Computed values

* (010)-oriented orthorhombic Al4TaTi surface (Amm2), 5.9 Å thick: PBEsol mean distance to the nearest neighbour 2.737 Å, distance between the film's outermost nuclei 4.110 Å, shortest distance between two atoms 2.674 Å
* (001)-oriented anatase hafnium dioxide surface, 7.9 Å thick: PBE mean distance to the nearest neighbour 2.079 Å, distance between the film's outermost nuclei 6.301 Å, shortest distance between two atoms 2.072 Å
* rhombohedral NaBiS2 (sodium bismuth disulfide) (R-3m), (11-20) surface, 8.0 Å thick: PBEsol mean distance to the nearest neighbour 2.622 Å, distance between the film's outermost nuclei 5.960 Å, shortest distance between two atoms 2.561 Å
* orthorhombic ZrSi2 (zirconium disilicide) (Cmcm), (001) surface, 9.1 Å thick: PBEsol mean distance to the nearest neighbour 2.527 Å, distance between the film's outermost nuclei 7.554 Å, shortest distance between two atoms 2.367 Å
* orthorhombic ZrAs2 (zirconium diarsenide) (Pnma), (001) surface, 13.7 Å thick: PBE mean distance to the nearest neighbour 2.680 Å, distance between the film's outermost nuclei 12.37 Å, shortest distance between two atoms 2.592 Å
* (100)-oriented orthorhombic O4RuTi surface (Cmmm), 9.7 Å thick: PBEsol mean distance to the nearest neighbour 1.901 Å, distance between the film's outermost nuclei 8.899 Å, shortest distance between two atoms 1.824 Å
* tetragonal CuO (copper(II) oxide) (P42/mmc), (101) surface, 10.3 Å thick: PBE mean distance to the nearest neighbour 1.901 Å, distance between the film's outermost nuclei 8.740 Å, shortest distance between two atoms 1.845 Å
* RuPb2 (P42/mnm), (100) surface, 10.1 Å film: PBEsol mean distance to the nearest neighbour 2.662 Å, distance between the film's outermost nuclei 7.840 Å, shortest distance between two atoms 2.608 Å
* orthorhombic Hf2KO6Sc (Pmm2): PBE (remark: doubtful) mean distance to the nearest neighbour 2.077 Å, lattice constant b 7.905 Å
* (100)-oriented tetragonal Hg2SeTe2Zn surface (I-4m2), 4.5 Å thick: PBE mean distance to the nearest neighbour 2.628 Å, distance between the film's outermost nuclei 2.843 Å, shortest distance between two atoms 2.598 Å
* (10-10)-oriented NiAs-type vanadium monophosphide surface, 10.9 Å thick: PBE mean distance to the nearest neighbour 2.360 Å, distance between the film's outermost nuclei 10.09 Å, shortest distance between two atoms 2.311 Å
* (110)-oriented monoclinic AsLiSe2 surface (C2/m), 5.4 Å thick: PBEsol mean distance to the nearest neighbour 2.424 Å, distance between the film's outermost nuclei 3.055 Å, shortest distance between two atoms 2.340 Å
* monoclinic ReSe4W (Cm), 2D slab, 1 layer thick: PBE+D3(BJ) mean distance to the nearest neighbour 2.521 Å, height between the outermost atoms 3.635 Å, lattice constant a 3.211 Å, lattice constant b 5.722 Å
* (11-20)-oriented rhombohedral CoCu surface (R-3m), 4.9 Å thick: PBEsol mean distance to the nearest neighbour 2.372 Å, distance between the film's outermost nuclei 3.672 Å, shortest distance between two atoms 2.324 Å
* Sc2Ni2Sn (P4/mbm), (100) surface, 3.5 Å film: LDA mean distance to the nearest neighbour 2.443 Å, distance between the film's outermost nuclei 2.174 Å, shortest distance between two atoms 2.412 Å
* (100)-oriented orthorhombic ruthenium diboride surface, 4.3 Å thick: PBEsol mean distance to the nearest neighbour 1.861 Å, distance between the film's outermost nuclei 2.685 Å, shortest distance between two atoms 1.707 Å
* (100)-oriented tetragonal AsNiRh surface (P4/nmm), 12.4 Å thick: PBEsol mean distance to the nearest neighbour 2.345 Å, distance between the film's outermost nuclei 10.75 Å, shortest distance between two atoms 2.312 Å
* YAlO3 (R-3c), (11-20) surface, 8.0 Å film: PBE mean distance to the nearest neighbour 1.945 Å, distance between the film's outermost nuclei 7.201 Å, shortest distance between two atoms 1.836 Å
* (001)-oriented orthorhombic HfMo2Si6 surface (C222), 19.5 Å thick: r2SCAN mean distance to the nearest neighbour 2.533 Å, distance between the film's outermost nuclei 17.54 Å, shortest distance between two atoms 2.456 Å
* Ta3NbS8 (P-3m1), sheet, 2 layers: r2SCAN+D3(BJ) mean distance to the nearest neighbour 2.465 Å, height between the outermost atoms 8.984 Å, mean spacing of the layers 5.941 Å
* Co5Ge2Si3 (C2/m), (100) surface, 6.0 Å film: PBEsol mean distance to the nearest neighbour 2.301 Å, distance between the film's outermost nuclei 4.931 Å, shortest distance between two atoms 2.172 Å
* Heusler Co2MnSi (Fm-3m), (110) surface, 7.9 Å film: PBEsol mean distance to the nearest neighbour 2.349 Å, distance between the film's outermost nuclei 6.114 Å, shortest distance between two atoms 2.287 Å
* RuNiGe2 (Pmn21), (010) surface, 5.6 Å film: r2SCAN mean distance to the nearest neighbour 2.392 Å, distance between the film's outermost nuclei 4.548 Å, shortest distance between two atoms 2.388 Å
* (010)-oriented monoclinic Ge3S2SeSn3Te3 surface (Cm), 18.6 Å thick: PBEsol mean distance to the nearest neighbour 2.666 Å, distance between the film's outermost nuclei 16.66 Å, shortest distance between two atoms 2.496 Å
* Mo2NiB2 (Immm), (010) surface, 4.5 Å film: LDA mean distance to the nearest neighbour 1.963 Å, distance between the film's outermost nuclei 3.491 Å, shortest distance between two atoms 1.742 Å
* (110)-oriented tetragonal C2HfZr surface (P4/mmm), 9.3 Å thick: PBEsol mean distance to the nearest neighbour 2.267 Å, distance between the film's outermost nuclei 6.974 Å, shortest distance between two atoms 2.201 Å
* cubic BN (boron nitride) (F-43m), (110) surface, 11.5 Å thick: PBE mean distance to the nearest neighbour 1.533 Å, distance between the film's outermost nuclei 10.23 Å, shortest distance between two atoms 1.458 Å
* Ir2P (Fm-3m), (111) surface, 19.4 Å film: PBE mean distance to the nearest neighbour 2.406 Å, distance between the film's outermost nuclei 17.54 Å, shortest distance between two atoms 2.388 Å
* (001)-oriented orthorhombic AuNi2Sn surface (Cmcm), 6.5 Å thick: PBEsol mean distance to the nearest neighbour 2.582 Å, distance between the film's outermost nuclei 4.638 Å, shortest distance between two atoms 2.501 Å
* (100)-oriented tetragonal CuO2Sn surface (P4/nmm), 5.7 Å thick: PBEsol mean distance to the nearest neighbour 2.024 Å, distance between the film's outermost nuclei 3.973 Å, shortest distance between two atoms 1.872 Å
* (001)-oriented tetragonal lanthanum carbide surface, 16.3 Å thick: PBEsol mean distance to the nearest neighbour 1.716 Å, distance between the film's outermost nuclei 14.29 Å, shortest distance between two atoms 1.288 Å
* PbSiGe2 (R3m), (11-20) surface, 8.3 Å film: PBEsol mean distance to the nearest neighbour 2.489 Å, distance between the film's outermost nuclei 7.570 Å, shortest distance between two atoms 2.407 Å